Calculated properties

- Be2Al8SiO16 (space group R3m): HSE06 hybrid DFT calculated minimum direct energy gap 7.17 eV
- Na4Zn3V3O12Cl (space group P-43n): r2SCAN meta-GGA magnetic moment per atom 0.0 μ_B/atom
- K₂N₄O₃ (space group Amm2, orthorhombic): HSE06 hybrid DFT calculated band gap E_g 2.2 eV
- ZrTi5N6 (space group C2/m): r2SCAN+DMFT at 600 K with no U on the anions, paramagnetic, from the conductivity under 0.5 eV plasma energy from the DMFT conductivity integrated up to 0.5 eV 7.06 eV
- CaNaO₈ReW (space group I4̄, tetragonal): an optimally tuned hybrid with spin-orbit coupling calculated band gap E_g 5.5 eV
- Hf2TiNb3O9N3 (space group P21), (311) surface: r2SCAN meta-GGA surface formation energy 1.3 J m⁻²
- rutile-type calcium dibromide: a calculation of effective masses (r2SCAN on HSE06's structure, without spin-orbit coupling) electron DOS mass 0.91 m_e, density of states effective mass of holes m_dh 1.80 m_e, mean hole effective mass m_h* 1.87 m_e, minimum energy separation to the next conduction band for states near the CBM 0.20 eV, minimum directional electron effective mass 0.56 m_e, maximum directional electron effective mass 1.27 m_e
- chalcopyrite BeGeN₂, carriers: holes: a model fitted to full electron-phonon transport (PBEsol, on bands fitted to HSE06's, with spin-orbit coupling) maximum p-type power factor (direction-averaged, from a model fitted to full matrix elements) 48 μW/(cm K²)
- C₃S₂Ta₄ (space group P3m1, trigonal): r2SCAN meta-GGA calculated density 10.90 g/cm3, signed distance to the hull of all other phases (positive above) 53 meV per atom, cohesive energy of the solid 7.58 eV atom⁻¹, total density of states (TDOS) at E_F 0.34 per eV per atom
- ordered Sc₀.₂₅Al₀.₇₅N (space group Pmn2₁, orthorhombic): PBEsol's bands and phonons, by Fröhlich's formula dimensionless Fröhlich electron–phonon coupling for the carrier type with the stronger coupling 2.2
- LiVO₃ (lithium metavanadate) (space group Cc, monoclinic): r2SCAN, for one domain at 0 K magnitude of d_33 along [001] 1.0 pC/N
- ordered CdSnSb₀.₅P₁.₅(401̄) surface (space group C2, monoclinic): r2SCAN+rVV10 surface formation energy 0.7 J m⁻²
- BNbSe (space group P3̄m1, trigonal): r2SCAN meta-GGA calculated density 6.38 g/cm3, signed distance to the hull of all other phases (positive above) -30 meV per atom, cohesive energy of the solid 5.95 eV atom⁻¹, total density of states (TDOS) at E_F 0.20 per eV per atom
- Ga₂Sb₄Te₅Zn₆ (space group P2₁, monoclinic): r2SCAN+rVV10 magnetic moment per atom 0.0 μ_B/atom
- PtSeSn(100) surface (space group P2₁3, cubic): r2SCAN+rVV10 surface formation energy 1.1 J m⁻²
- Al₄C₄Hf (space group P3̄m1, trigonal): HSE06 hybrid DFT calculated band gap E_g 0.5 eV